DFT results

Crystal, Case, Theory, Remark, Segregation energy from the sixth atomic layer to the second atomic layer (a threefold site) (negative if favourable) [eV], Segregation energy from the sixth atomic layer to the fourth atomic layer (negative if favourable) [eV]
bare GaAs(111)A(2×2) slab, "neutral S atom on As's site, A = 1.66 nm² per surface cell", rev-vdW-DF2//r²SCAN+rVV10, r2SCAN+rVV10 missed its lab check; may include the trapping of the dopant's carrier, -0.35, -0.07